First-principles data

crystal  system  functional  remark  ¹⁷O quadrupolar coupling constant C_Q [MHz]
amorphous InGaZnO4 of low density (5.24 g/cm³)  O atom (bonded to 2 Ga and 1 Zn; to 1 In and 2 Ga without the defect; 1.95 Å from the defect) at an O vacancy (charge +2; the missing O was bonded to 2 Ga and 1 Zn; nearest metals Zn at 1.7 Å, Ga at 2.6 Å, Ga at 2.8 Å, Ga at 3.6 Å and Ga at 3.7 Å)  HSE06 on r2SCAN geometries  such values missed their lab check; a learned potential made the glass; includes a lasting rearrangement of the glass  6.27
amorphous GaZnO_x (Ga/Zn = 1/5)  O atom (bonded to 4 Zn; 2.97 Å from the defect) at interstitial H (charge +1; as a hydroxyl; nearest metals Zn at 2.4 Å, Zn at 2.6 Å, Zn at 2.6 Å, Zn at 3.0 Å and Ga at 3.0 Å)  HSE06 on r2SCAN geometries  such values missed their lab check; a learned potential made the glass  -1.72